With DFT-HSE06, we obtain for LiBe4P3 (R-3m) a formation energy of -0.4 eV per atom.
Calculations on orthorhombic calcium azide (Fddd, no. 70) with Boltzmann equation in the hybrid HSE06 yield a share of the lattice thermal conductivity that is tunnelling between modes at 300 K by the Boltzmann equation in HSE06 of 28.29 %, a ratio of the best direction's lattice thermal conductivity to the worst's at 300 K by the Boltzmann equation in HSE06 of 1.76, a lattice thermal conductivity in HSE06 at 300 K in the worst direction of 1.42 W/(m K), a mean width of the phonons, as a share of their frequency, at 300 K by the Boltzmann equation in HSE06 of 6.24 % and a mean lattice thermal conductivity at 300 K by the Boltzmann equation in HSE06 of 2.11 W/(m K).
Calculations on cubic La3BiO6 (I2_13, no. 199) with DFT-r2SCAN yield a shear modulus of 37 GPa and a Young's modulus of 99 GPa.
Calculations on orthorhombic SrO3 (Aea2, no. 41) with rev-vdW-DF2 yield a calculated band gap of 2.2 eV.
Calculations on cubic Co2ZrAl (Fm-3m, no. 225) with DFT-r2SCAN yield a calculated band gap of 0.0 eV.
With G0W0 from r2SCAN, we obtain for monoclinic zinc azide (C2, no. 5) a complexity factor of the holes by G0W0 of 1.1, a hole mass by G0W0, in the lightest direction of 1.77 mₑ, a hole mass by G0W0, in the heaviest direction of 5.71 mₑ, an assured complexity factor of the holes by G0W0 of 1.0 and an assured density-of-states mass of the holes by G0W0 of 2.31 mₑ.
Calculations on trigonal Mn2Fe3Al4 (P-3m1, no. 164) with r2SCAN+DMFT at 600 K with a fixed double counting, paramagnetic, from the conductivity under 0.5 eV yield a plasma energy of the conductivity under 0.5 eV by DMFT of 3.79 eV.
With r2SCAN+U, with HSE06's ε∞, we obtain for wolframite-type manganese molybdate a highest vibration at Γ, with the longitudinal shift of 875 cm⁻¹.
Calculations on orthorhombic indium monoselenide (Pnnm, no. 58) with DFT-HSE06 yield a calculated least direct gap of 1.88 eV. Experimentally, InSe (rhombohedral, R3m) has a smallest direct gap of 1.35 eV.
With DFT-r2SCAN, we obtain for marcasite LiO2 (Pnnm) (remark: without LO-TO splitting) a highest zone-center phonon of 1247 cm⁻¹.
With r2SCAN, of the electrons alone, at long wavelengths, we obtain for tetragonal Sr4Ti3O10 (I4/mmm, no. 139) a birefringence of 0.037 and a refractive index of 2.256.
Calculations on orthorhombic CaGa2Te4 (Cccm, no. 66) with r2SCAN+rVV10 yield a density of 5.26 g/cm³, an energy above competing phases of 22 meV/atom and a cohesive energy of 3.42 eV/atom.
With DFT-r2SCAN, we obtain for the (010) surface of orthorhombic CaPtIn2 (Cmcm, no. 63) a surface energy of 0.8 J/m².
With r2SCAN+rVV10, from the optical spectrum, we obtain for monoclinic Y3Se4 (C2/m, no. 12) a plasma energy of the free electrons of 3.06 eV.
With r2SCAN+rVV10, we obtain for rhombohedral In3AsS3 (R3m, no. 160) a density of 4.84 g/cm³, an energy above competing phases of 376 meV/atom and a cohesive energy of 3.17 eV/atom.
With r2SCAN+U, with HSE06's ε∞, we obtain for NbV2O6 (P1) a static dielectric constant of 18.